Calculated properties

Compound; Space group; Case; Functional; Remark; Result
Pd2CrO6; C2/m; spin-restricted; rev-vdW-DF2; -; ΔE vs. ferromagnetic start 507.4 meV per Cr atom
Fr3RbBrCl3; Amm2; -; PBEsol; without LO-TO splitting; highest-frequency Γ mode without LO–TO splitting 137 cm-1
Ga2CdZnBa; Imm2; -; HSE06; -; frequency of the lowest Γ-point optical mode (negative values denote imaginary frequencies) 67.99 cm-1
Ta8Cr; I4/mmm; -; PET-OMat-S (machine-learned potential); -; V/N 17.6 Å³/atom